At the isotropic Eliashberg theory in PBEsol level, LiTa2Se4 in P-3m1 shows a T_c (isotropic Migdal–Eliashberg) of 2.4 K.

According to r²SCAN, CaFe4Sb12 in Im-3 has a largest atom-resolved magnetic moment of 1.45 Bohr magnetons, a net magnetization of 0.00 T, a spin polarization ratio at the Fermi energy (absolute value) of 0.0 % and an E(lowest non-FM order) − E(FM) of -46 meV per magnetic atom.

At the BEEF-vdW level, SrBe2Ge2 in P4/nmm (compare: mixture) shows an energy of formation ΔE_f at the BEEF-vdW level of -0.211 eV/atom, a BEEF-vdW ensemble spread in E_form of 0.136 eV/atom, an ensemble spread of the energy of decomposition into competing phases of 115 meV per atom and a fraction of ensemble samples in which its formation from the competing phases is energetically favourable of 23 %.

At the r2SCAN+rVV10 level, LiBF4 in Cc shows a calculated electronic band gap of 9.17 eV.

At the r²SCAN level, RhIr2Sn3 in Amm2 shows an enthalpy of formation of -0.33 eV/atom.

At the r2SCAN+rVV10 level, SrGa2Al2 in I4/mmm shows a V/N of 20.7 Å³ per atom.

According to r2SCAN+rVV10, CaYbN in P3m1 has an enthalpy of formation of -1.06 eV/atom.

At the r²SCAN level, Rb2RhInH6 in Fm-3m shows a largest principal effective mass of holes of 0.15 m₀, a splitting between the top two valence bands at the VBM of 1.37 eV, a closest approach in energy of the next band to the lowest conduction band in the vicinity of the CBM of 0.00 eV, a closest approach in energy of the top valence band to the next lower band around the VBM of 1.26 eV and an n-type N_v*K* of 60.0.

According to r²SCAN, Sc2Mg in P6/mmm has an enthalpy of formation of 0.12 eV/atom.

According to r²SCAN, CsZnF3 in P63/mmc has an enthalpy of formation of -2.77 eV/atom.

According to r2SCAN+rVV10, InAlSiO4 in Pnma has a calculated electronic band gap of 2.74 eV.

According to PBEsol with the coupling to phonons, Ti5ON4 in R-3m has a linear specific heat coefficient of 23.58 mJ/(mol K²).

According to HSE, WSi2As2P2 in R3m has a calculated electronic band gap of 0.54 eV.

At the r2SCAN+rVV10 level, BaMg5In2Te in I4/mmm shows an enthalpy of formation of -0.46 eV/atom.

According to r2SCAN+rVV10, ZrGeTe3Se in P21/m has an electron effective mass for density of states calculations of 0.61 m₀, a lightest principal electron mass of 0.36 m₀, an electron effective mass in the heaviest direction of 0.50 m₀, an interband spacing to the next-higher band at the electron band edge of 0.70 eV, a DOS effective mass m_d* for holes of 0.90 m₀ and a m_h* along the lightest direction of 0.28 m₀.

According to G0W0 from r2SCAN, Ba2TiOF6 in Cc has a minimum over k of E_c(k) − E_v(k) in r2SCAN-based G0W0 of 7.16 eV and a r2SCAN-based G0W0 direct–fundamental gap difference of 0.00 eV.